Computed values

Task: estimate the r2SCAN+rVV10 result for Sr2Ga7Ge [P4mm].
Answer: calculated E_gap 0.0 eV